Simulation summary

tetragonal AuCsI₃ (#139) by DFT-HSE06 → calculated E_gap 1.1 eV; vs experimental value: band gap 1.31 eV (mixed-valence double perovskite, direct)